DFT results

| Formula | Symmetry | System | Theory | Remark | Result |
|---|---|---|---|---|---|
| tetragonal GeSi3 | P-4m2 | P interstitial defect, ordered alloy, under the most favorable growth conditions for the defect, Δμ_P = -0.36 eV relative to the elemental phase | r2SCAN with HSE06 band edges | a lower state may be missing; not checked against measurements | E_form at the VBM (q = +1) 3.19 eV; E_form at the VBM (q = 0) 3.59 eV; E_form at the VBM (q = -1) 4.18 eV; formation energy with the Fermi level at midgap 3.59 eV |
| monoclinic zirconia | - | substitutional Cl impurity at the O site, site symmetry label 4e, neighbours 3 Zr and 1 O, mean separation 2.21 Å, best-case growth environment, elemental-referenced chemical potentials of -2.74 eV (Cl) and -5.42 eV (O) | r2SCAN with HSE06 band edges | not converged with the cell's size; not checked against measurements | E_form at the VBM (q = +1) -1.98 eV; E_form at the VBM (q = -1) 8.04 eV; formation energy with the Fermi level at midgap 0.62 eV |
| β-Si3N4 | P63/m | Li on Si's site, in the growth that favours it most, with chemical potentials relative to the elements of -1.6 eV for Li and -1.6 eV for Si | r2SCAN with HSE06 band edges | an unsure finite-size correction; not checked against measurements | E_form at the VBM (q = -3) 12.53 eV; formation energy with the Fermi level at midgap 3.88 eV |
| alpha-germanium selenide | - | substitutional F impurity at the Se site, optimal growth conditions for doping, F at -3.34 eV and Se at -0.45 eV on a chemical-potential scale where the pure elements are 0 | r2SCAN+rVV10 with HSE06 band edges | not checked against measurements | E_form at the VBM (q = +1) 0.76 eV; E_form at the VBM (q = 0) 1.79 eV; E_form at the VBM (q = -1) 2.41 eV; formation energy with the Fermi level at midgap 1.44 eV |
| 3C-silicon carbide | - | substitutional La impurity at the C site, Δμi = 0 for all elements, relative to the elemental phases | HSE06 | not converged with the cell's size; a hybrid suits this metal reservoir poorly; not checked against measurements | E_form at the VBM (q = +1) 9.86 eV |
| rutile SnO2 | P42/mnm | Ir on Sn's site, in the growth that favours it most, with chemical potentials relative to the elements of -0.66 eV for Ir and -3.41 eV for Sn | r2SCAN with HSE06 band edges | not checked against measurements | E_form at the VBM (q = +3) -2.18 eV; E_form at the VBM (q = +2) -2.10 eV; E_form at the VBM (q = +1) -1.43 eV; E_form at the VBM (q = 0) 0.56 eV; E_form at the VBM (q = -1) 3.80 eV; formation energy with the Fermi level at midgap 0.00 eV |
| rhombohedral indium gallium zinc oxide | R3m | substitutional Mn impurity at the Zn site, optimal growth conditions for doping, Mn at -0.93 eV and Zn at -0.21 eV on a chemical-potential scale where the pure elements are 0 | r2SCAN with HSE06 band edges | an unsure finite-size correction; not checked against measurements | E_form at the VBM (q = +3) -4.55 eV |
| B-Ta2O5 | C2/c | P on O's site, on the 8f site with 2 Ta neighbours at a mean 1.92 Å, in the growth that favours it most, with chemical potentials relative to the elements of -0.21 eV for P and -3.59 eV for O | r2SCAN with HSE06 band edges | not checked against measurements | E_form at the VBM (q = +5) -13.23 eV; E_form at the VBM (q = +4) -9.65 eV; E_form at the VBM (q = +2) -3.19 eV; E_form at the VBM (q = 0) 4.31 eV |
| corundum-type gallium oxide | - | substitutional Na impurity at the Ga site, optimal growth conditions for doping, Na at -2.51 eV and Ga at -3.53 eV on a chemical-potential scale where the pure elements are 0 | r2SCAN with HSE06 band edges + a polaron self-interaction correction | not checked against measurements | E_form at the VBM (q = -1) 5.57 eV |
| In3AlAs4 | P-43m | Ge on Al's site, an ordered alloy, in the growth that favours it most, with chemical potentials relative to the elements of 0 eV for Ge and -1.1 eV for Al | r2SCAN+rVV10 with HSE06 band edges | not checked against measurements | E_form at the VBM (q = +1) -0.37 eV; formation energy with the Fermi level at midgap 0.15 eV |
| sphalerite zinc telluride | - | substitutional S impurity at the Te site, optimal growth conditions for doping, S at -0.88 eV and Te at 0 eV on a chemical-potential scale where the pure elements are 0 | r2SCAN+rVV10 with HSE06 band edges | not checked against measurements | E_form at the VBM (q = 0) 0.39 eV; formation energy with the Fermi level at midgap 0.39 eV |
| monoclinic hafnium oxide | P21/c | substitutional Y impurity at the Hf site, optimal growth conditions for doping, Y at -8.29 eV and Hf at -9.21 eV on a chemical-potential scale where the pure elements are 0 | r2SCAN with HSE06 band edges | not checked against measurements | E_form at the VBM (q = +1) 1.53 eV; E_form at the VBM (q = -1) 2.77 eV; formation energy with the Fermi level at midgap -0.08 eV |
| diamond (carbon) | - | O substitutional, optimal growth conditions for doping, O at -2.1 eV and C at 0.12 eV on a chemical-potential scale where the pure elements are 0 | r2SCAN with HSE06 band edges | not checked against measurements | E_form at the VBM (q = +2) 4.67 eV; E_form at the VBM (q = +1) 5.13 eV; E_form at the VBM (q = -1) 11.37 eV |
| rutile germanium dioxide | P42/mnm | substitutional Br impurity at the O site, optimal growth conditions for doping, Br at -1.08 eV and O at -2.73 eV on a chemical-potential scale where the pure elements are 0 | r2SCAN with HSE06 band edges | not converged with the cell's size; not checked against measurements | E_form at the VBM (q = +1) 3.13 eV; formation energy with the Fermi level at midgap 5.01 eV |
| zincblende cadmium sulfide | F-43m | Ta interstitial defect, under the most favourable growth conditions for the dopant, Δμ_Ta = -0.63 eV relative to the elemental phase | r2SCAN with HSE06 band edges | a lower state may be missing; not checked against measurements | E_form at the VBM (q = +2) 1.11 eV; E_form at the VBM (q = +1) 2.93 eV |
| monoclinic InAl7N8 | Cm | substitutional K impurity at the Al site, ordered alloy, 2a site coordinated by 4 N at an average distance of 1.91 Å, Δμ_K = -1.32 eV and Δμ_Al = -3.06 eV relative to the elemental phases | r2SCAN with HSE06 band edges + a polaron self-interaction correction | a lower state may be missing; not converged with the cell's size; not checked against measurements | E_form at the VBM (q = -1) 8.27 eV; formation energy with the Fermi level at midgap 6.00 eV |
| rhombohedral aluminum fluoride | - | Ru interstitial defect, Δμi = 0 for all elements, relative to the elemental phases | HSE06 | a lower state may be missing; the guest may have taken a host atom's site; a hybrid suits this metal reservoir poorly; not checked against measurements | E_form at the VBM (q = +4) -8.37 eV; E_form at the VBM (q = +3) -7.64 eV |
| monoclinic GaAl7N8 | Cm | substitutional P impurity at the N site, ordered alloy, 2a site coordinated by 3 Al and 1 Ga at an average distance of 1.91 Å, under the growth conditions most favorable for this defect, Δμ_P = -0.78 eV and Δμ_N = -1.03 eV relative to the elemental phases | r2SCAN with HSE06 band edges + a polaron self-interaction correction | not checked against measurements | E_form at the VBM (q = +1) 2.90 eV |
| CaF2 | Fm-3m | N on F's site, with the pure elements as reservoirs | HSE06 | not checked against measurements | E_form at the VBM (q = 0) 8.88 eV; E_form at the VBM (q = -1) 14.62 eV; E_form at the VBM (q = -2) 21.87 eV |
| ScAl7N8 | Cm | La on Al's site, an ordered alloy, on the 2a site with 4 N neighbours at a mean 1.91 Å, in the growth that favours it most, with chemical potentials relative to the elements of -0.42 eV for La and -0.59 eV for Al | r2SCAN with HSE06 band edges | the host itself is unstable; the chemical potentials are unsure; not converged with the cell's size; not checked against measurements | E_form at the VBM (q = 0) 2.33 eV; E_form at the VBM (q = -1) 7.62 eV; E_form at the VBM (q = -2) 13.26 eV; formation energy with the Fermi level at midgap 2.33 eV |
| monoclinic YAl3N4 | Cm | substitutional Mg impurity at the Y site, ordered phase of the alloy, optimal growth conditions for incorporation, chemical potentials of -0.85 eV (Mg) and -2.89 eV (Y) relative to their elemental references | r2SCAN with HSE06 band edges | the host itself is unstable; the chemical potentials are unsure; not checked against measurements | E_form at the VBM (q = +1) -1.03 eV; E_form at the VBM (q = 0) -0.45 eV; E_form at the VBM (q = -1) 0.74 eV; formation energy with the Fermi level at midgap -1.12 eV |
| cubic Y2O3 | Ia-3 | Be on Y's site, on the 8a site with 6 O neighbours at a mean 2.28 Å, in the growth that favours it most, with chemical potentials relative to the elements of -4.85 eV for Be and -8.04 eV for Y | r2SCAN with HSE06 band edges + a polaron self-interaction correction | not checked against measurements | E_form at the VBM (q = 0) 3.60 eV |
| tetragonal hafnium silicate | I41/amd | substitutional La impurity at the Si site, optimal growth conditions for doping, La at -8.22 eV and Si at -7.1 eV on a chemical-potential scale where the pure elements are 0 | r2SCAN with HSE06 band edges | not converged with the cell's size; not checked against measurements | E_form at the VBM (q = +2) 4.41 eV; E_form at the VBM (q = +1) 5.11 eV; E_form at the VBM (q = -1) 9.27 eV; formation energy with the Fermi level at midgap 5.65 eV |
| CuAu-ordered GaAlAs2 | P-4m2 | Hf on Al's site, an ordered alloy, in the growth that favours it most, with chemical potentials relative to the elements of -2.08 eV for Hf and -1.03 eV for Al | r2SCAN with HSE06 band edges | not converged with the cell's size; not checked against measurements | E_form at the VBM (q = -1) 4.49 eV |
| monoclinic Al7BN8 | Cm | Zn interstitial defect, ordered alloy, under the most favorable growth conditions for the defect, Δμ_Zn = 0 eV relative to the elemental phase | r2SCAN with HSE06 band edges | a lower state may be missing; the guest may have taken a host atom's site; not checked against measurements | E_form at the VBM (q = +1) 1.13 eV |
| tetragonal lead titanate | P4mm | substitutional Sb impurity at the Ti site, optimal growth conditions for doping, Sb at 0 eV and Ti at -5.38 eV on a chemical-potential scale where the pure elements are 0 | r2SCAN with HSE06 band edges | not checked against measurements | E_form at the VBM (q = +1) -0.93 eV; E_form at the VBM (q = 0) 1.66 eV; E_form at the VBM (q = -1) 3.74 eV; formation energy with the Fermi level at midgap 0.60 eV |
| diamond cubic Si | Fd-3m | Ta on Si's site, in the growth that favours it most, with chemical potentials relative to the elements of -1.38 eV for Ta and 0 eV for Si | r2SCAN with HSE06 band edges | not checked against measurements | E_form at the VBM (q = +1) 4.50 eV; E_form at the VBM (q = 0) 4.86 eV; E_form at the VBM (q = -1) 5.70 eV; formation energy with the Fermi level at midgap 4.86 eV |
| rhombohedral barium titanate | R3m | substitutional As impurity at the Ba site, optimal growth conditions for doping, As at 0 eV and Ba at -4.49 eV on a chemical-potential scale where the pure elements are 0 | r2SCAN with HSE06 band edges | not checked against measurements | E_form at the VBM (q = +3) -2.44 eV; E_form at the VBM (q = +2) -1.98 eV; E_form at the VBM (q = +1) -1.55 eV; formation energy with the Fermi level at midgap 0.43 eV |
| wurtzite BeO | P63mc | N on O's site, in the growth that favours it most, with chemical potentials relative to the elements of -1.03 eV for N and -4.62 eV for O | r2SCAN with HSE06 band edges | not checked against measurements | E_form at the VBM (q = +2) 0.46 eV; E_form at the VBM (q = +1) 1.33 eV; E_form at the VBM (q = 0) 2.76 eV; E_form at the VBM (q = -1) 5.60 eV; formation energy with the Fermi level at midgap 0.82 eV |
| anatase TiO2 | I41/amd | La on Ti's site, in the growth that favours it most, with chemical potentials relative to the elements of -8.42 eV for La and -7.8 eV for Ti | r2SCAN with HSE06 band edges | not converged with the cell's size; not checked against measurements | E_form at the VBM (q = +3) 1.51 eV; E_form at the VBM (q = +2) 3.47 eV; E_form at the VBM (q = +1) 3.73 eV; E_form at the VBM (q = 0) 4.74 eV; E_form at the VBM (q = -1) 5.80 eV; formation energy with the Fermi level at midgap 3.99 eV |
| α-quartz SiO2 | P3221 | S on O's site, in the growth that favours it most, with chemical potentials relative to the elements of -1.14 eV for S and -4.53 eV for O | r2SCAN with HSE06 band edges | an unsure finite-size correction; not checked against measurements | E_form at the VBM (q = +2) -0.50 eV |
| zinc-blende AlP | F-43m | Sb on P's site, with the pure elements as reservoirs | HSE06 | not converged with the cell's size; not checked against measurements | E_form at the VBM (q = +1) 1.36 eV |